Simulation summary

Hf1 O6 Ta1 V1 (P4$_2$nm, No. 102) | PBEsol | magnetic moment per atom 0.22 μB per atom